First-principles data

crystal	case	functional	remark	result
clean a-HfO2 surface	reaction [C6H6N]* + Ru(tmm)(CO)3 → [C6H6N]Ru(tmm)(CO)2* + CO (Ru(tmm)(CO)3 = tricarbonyl(trimethylenemethane)ruthenium) at a full inhibitor layer of aniline (bound by aniline → C6H6N* + H*; 1.7 per nm²), cell footprint 1.19 nm², gas pressure set to 10 Pa	transition-state theory on HSE06-D3(BJ)//r2SCAN+rVV10	not checked against measurements; an unconfirmed saddle; one patch of a glass that a learned potential made; with estimated vibrations	log10 of the net rate per site in s⁻¹ at 150 °C, ignoring competing reactions -18.0; log10 of the net rate per site in s⁻¹ at 250 °C, ignoring competing reactions -14.7; log10 of the net rate per site in s⁻¹ at 350 °C, ignoring competing reactions -12.5
ruthenium (0001) with 100% of its fcc hollows filled by adsorbed H	reaction MoOCl4 → MoOCl3* + Cl*, cell footprint 1.01 nm², gas pressure set to 10 Pa	transition-state theory on r2SCAN+rVV10	this method missed its lab check on sticking probabilities; another reaction may be faster; the saddle may be that of another motion	log10 of the reverse rate constant in s⁻¹ at 250 °C 11.0
bare W(110) slab	reaction MoF6 → MoF5* + F* at a full inhibitor layer of aniline (bound by aniline → C6H6N* + ½ H2; 2.7 per nm²), less one molecule per cell,, 1.48 nm² supercell	r2SCAN+rVV10	not checked against measurements; an unconfirmed saddle	transition-state energy relative to the separated reactants -4.77 eV; energy barrier with respect to the adsorbed state 0.08 eV; change in transition-state energy on inhibition, inhibited minus uninhibited, most favourable site on each surface -1.53 eV
bare Cu(111)	(cyclopentadienyl)tris(dimethylamido)hafnium adsorbed on a full inhibitor layer of (dimethylamino)dimethyl(octyl)silane (bound by SiMe2(nOct)(NMe2) → SiC12H28N* + ½ H2; 1.3 per nm²), less one molecule per cell,, 1.48 nm² cell	r2SCAN+rVV10	-	d_min(H_molecule–Cu_surface) 2.23 angstrom; elevation of the precursor's Hf above the highest non-hydrogen atom of the undisturbed layer -0.4 angstrom; total Bader charge of the adsorbed molecule -0.03 e
bare TiN(100)	bis(ethylcyclopentadienyl)ruthenium adsorbed on a full inhibitor layer of butylsilane (bound by SiH3(nBu) → SiC4H11* + ½ H2; 5.6 per nm²), 1.78 nm² cell	rev-vdW-DF2//r2SCAN+rVV10	not checked against measurements	E_ads of the molecule (negative = bound) -0.42 eV
amorphous SiO2 with 4.1 OH per nm²	reaction C5H10F3OSi* + H* → C5H11F3OSi at a full inhibitor layer of (dimethylamino)dimethyl(3,3,3-trifluoropropyl)silane (bound by SiMe2(C2H4CF3)(NMe2) + H* → SiC5H10F3* + C2H7N; 2.1 per nm²), 1.45 nm² cell	rev-vdW-DF2//r2SCAN+rVV10	r2SCAN+rVV10 missed its lab check on layers' densities and losses; one patch of a glass that a learned potential made; the reference surface relaxed to a lower form; the slab has a lower form	reaction energy with products adsorbed 1.88 eV; E_rxn, separated final state 2.67 eV; desorption energy of the gaseous by-product 0.79 eV
amorphous MoO3 with 4.1 OH per nm² (a model of molybdenum's native oxide), carrying the product of Ru(chd)(CO)3 → Ru(chd)(CO)2* + CO	reaction Ru(chd)(CO)2* + H2 → RuH(CO)2(chd·H)*, cell footprint 1.46 nm², gas pressure set to 10 Pa	transition-state theory on r2SCAN+rVV10	not checked against measurements; its electronic state is in doubt; one patch of a glass that a learned potential made; the precursor's own reaction is doubtful; with estimated vibrations	log10 of the prefactor of the reaction from the adsorbed state in s⁻¹ at 250 °C 11.3; lg(k/s⁻¹) for the reaction starting from the adsorbed state, 250 °C 6.7
bare Mo(110) slab	reaction Si(OH)(OtBu)3 → Si(OH)(OtBu)2* + OtBu* (Si(OH)(OtBu)3 = tris(tert-butoxy)(hydroxy)silane) at a full inhibitor layer of (dimethylamino)trimethylsilane (bound by SiMe3(NMe2) → SiC5H14N* + ½ H2; 2.0 per nm²), cell footprint 1.54 nm², gas pressure set to 10 Pa	transition-state theory on optB88-vdW//r2SCAN+rVV10	not checked against measurements; a higher saddle may lie on the way; a product has no bond to the surface, and might desorb; from a constrained structure, not a true saddle; other bonds change too; the inhibitors move aside, over an unknown barrier; the product can fall back, so it assumes a further step that takes 1 s; with estimated vibrations	log10 of the net rate per site in s⁻¹ at 150 °C, ignoring competing reactions -36.5; log10 of the net rate per site in s⁻¹ at 250 °C, ignoring competing reactions -32.7; log10 of the net rate per site in s⁻¹ at 350 °C, ignoring competing reactions -30.1